{"formula": "Ba4SnPbO8", "sg": "P2/m", "xc": "PBE", "compression modulus [GPa]": 84}
{"formula": "TiWSi4 (titanium tungsten silicide)", "sg": "F222", "xc": "PBEsol", "lattice parameter along the a axis [Å]": 4.654, "cell length b [Å]": 8.203, "c lattice constant [Å]": 8.537}
{"formula": "ferroelectric LiNbO3", "sg": "R3c", "case": "(11-20) surface, 7.6 Å film", "xc": "HSE06@PBE", "ionization potential [eV]": 8.27}
{"formula": "Ga5AlSbP5", "sg": "Cm", "xc": "PBE", "remark": "doubtful: the gap is so narrow that the bands may be inverted", "conduction-band effective mass [m₀]": 0.09}
{"formula": "NiRu intermetallic", "sg": "P4/mmm", "xc": "PET-OMat-S (machine-learned potential)", "volume [Å3/atom]": 12.3}
{"formula": "HfZrO4 (hafnium zirconium oxide)", "sg": "I4_1/a", "xc": "HSE06@PBE", "calculated band gap E_g [eV]": 6.31}
{"formula": "Mo3ReS5Te3", "sg": "Cm", "case": "sheet, 1 layer", "xc": "PBE+D3(BJ)", "DOS near E_F (about ±0.2 eV) [states/eV per atom]": 0.448}
{"formula": "WC-type VN", "case": "(11-20)-oriented surface, 5.4 Å thick", "measured": "VN (Fm-3m): work function 3.56 eV", "xc": "PBE", "E_vac − E_F [eV]": 4.06}
{"formula": "PdNiGe2", "sg": "Pmn21", "case": "(100) surface, 7.0 Å film", "xc": "MACE-MPA-0 (machine-learned potential)", "specific surface energy [J/m^2]": 1.15}
{"formula": "FePt2Ag intermetallic", "sg": "C2/m", "xc": "PBE", "net magnetization [Bohr magnetons per atom]": 0.99}
{"formula": "MgCdS2 (magnesium cadmium sulfide)", "sg": "P3m1", "case": "(11-20)-oriented surface, 10.2 Å thick", "xc": "SevenNet-l3i5 (machine-learned potential)", "specific surface energy [J/m^2]": 0.43}
{"formula": "CuGaI4 (copper gallium iodide)", "sg": "C2/m", "case": "free-standing 2D crystal, 2 layers thick", "xc": "PBE+D3(BJ)", "E_vac − E_F [eV]": 4.98}
{"formula": "MoSeTe", "sg": "Pm", "case": "Sb(Mo) defect (next to 2 Mo, 2 Se and 4 Te), 25% Sb doping", "xc": "PBE+D3(BJ)", "remark": "doubtful", "c lattice constant [Å]": 13.37}
{"formula": "HfNi4As2", "sg": "P42/mnm", "case": "neutral Hf-on-Ni antisite, 28-atom cell, from the pure elements", "xc": "r2SCAN", "formation energy [eV]": 0.27}
{"formula": "AuScO2", "sg": "P63/mmc", "case": "(10-10) surface, 11.2 Å film", "xc": "PBEsol", "EA [eV]": 3.33}
{"formula": "GeS", "case": "sheet", "xc": "HSEsol", "calculated band gap E_g [eV]": 1.80}
{"formula": "stannite SnCdCu2S4", "sg": "I-42m", "case": "neutral H(i) defect, 32-atom supercell", "xc": "r2SCAN", "largest displacement magnitude among host-lattice atoms [Å]": 0.652}
{"formula": "HfSiO4", "sg": "I41/amd", "case": "(110) surface, 11.6 Å film", "xc": "PBEsol", "EA [eV]": 3.32}
{"formula": "AlInPAs", "sg": "R3m", "case": "neutral Vac(In) defect, 28-atom cell, chemical potentials of the pure elements", "xc": "PET-OMat-S (machine-learned potential)", "formation energy [eV]": 2.55}
{"formula": "SnGeSi2O8", "sg": "P1", "xc": "rigid-ion Morse (force field)", "volume [Å3/atom]": 16.6}
{"formula": "MgZnO2 (magnesium zinc oxide)", "sg": "Cmmm", "case": "(010)-oriented surface, 7.9 Å thick", "xc": "PBEsol", "remark": "doubtful: it includes the strain energy of another functional's geometry", "specific surface energy [J/m^2]": 3.31}
{"formula": "Ga2AlPAs2", "sg": "P3m1", "case": "neutral As-on-Ga antisite (next to 4 As), 24-atom cell, from the pure elements", "xc": "PBEsol", "formation energy [eV]": 2.02}
{"formula": "beta-W", "case": "(001)-oriented surface, 3.1 Å thick", "xc": "PBEsol", "average nearest-neighbour interatomic distance [Å]": 2.419, "film thickness (nucleus to nucleus) [Å]": 2.256, "minimum atomic pair distance r_min [Å]": 2.256}
{"formula": "Sr2ZnWO6 (strontium zinc tungsten oxide)", "sg": "P2_1/c", "case": "(010)-oriented surface, 5.7 Å thick", "xc": "PBE", "ionization potential [eV]": 5.21}
{"formula": "Ti2MoSi6 (titanium molybdenum silicide)", "sg": "C222", "case": "(001)-oriented surface, 19.4 Å thick", "xc": "PBEsol", "average nearest-neighbour interatomic distance [Å]": 2.538, "film thickness (nucleus to nucleus) [Å]": 17.37, "minimum atomic pair distance r_min [Å]": 2.521}
{"formula": "TiTaAl6", "sg": "Cmmm", "case": "neutral Ti vacancy, 32-atom cell, from the pure elements", "xc": "PET-OMAD-S (machine-learned potential)", "formation energy [eV]": 2.25}
{"formula": "CdZnCl4 (cadmium zinc chloride)", "sg": "C2/m", "xc": "PBE+D3(BJ)", "compression modulus [GPa]": 23}
{"formula": "NbTaLiNaO6", "sg": "R3", "case": "neutral Li(Na) defect, 40-atom cell, chemical potentials of the pure elements", "xc": "LDA", "remark": "doubtful: it includes the strain energy of another functional's geometry", "formation energy [eV]": -0.11}
{"formula": "clinopyroxene MgGeO3", "case": "(001)-oriented surface, 5.1 Å thick", "xc": "MACE-MPA-0 (machine-learned potential)", "specific surface energy [J/m^2]": 1.08}
{"formula": "RuIr intermetallic", "sg": "P4/mmm", "case": "(110)-oriented surface, 5.7 Å thick", "xc": "LDA", "remark": "doubtful: it includes the strain energy of another functional's geometry", "specific surface energy [J/m^2]": 3.68}
{"formula": "Si3Ge2Sn", "sg": "P3m1", "case": "B(Si) defect (next to 3 Si and 1 Sn), 1 in every 12 substituted", "xc": "PBE", "lattice parameter along the a axis [Å]": 3.977, "c lattice constant [Å]": 10.03, "average distance from the dopant site to its 4 nearest neighbors [Å]": 2.207, "change in average atomic volume [%]": -4.176}
{"formula": "Ag3PS4", "sg": "Pmn2_1", "case": "(100)-oriented surface, 15.1 Å thick", "xc": "PBE", "remark": "doubtful: it includes the strain energy of another functional's geometry", "specific surface energy [J/m^2]": 0.21}